r²SCAN gives an O atom (bonded to 1 In, 1 Ga and 2 Zn; 2.90 Å from the defect) at an O vacancy holding two H (charge 0; as two H on metals; the missing O was bonded to 2 In, 1 Ga and 1 Zn; nearest metals Ga at 1.7 Å, Zn at 2.0 Å, In at 2.2 Å, In at 2.6 Å and Zn at 3.3 Å) in amorphous InGaZnO4 (cooled at 3 K/ps) (remark: not checked against measurements; a learned potential made the glass; with the core hole its sign may differ) an initial-state O 1s core-level binding energy shift relative to the O average in the defect-free film of -0.23 eV and a ΔEB(O 1s, initial state) with respect to the same site in the defect-free cell of -0.11 eV.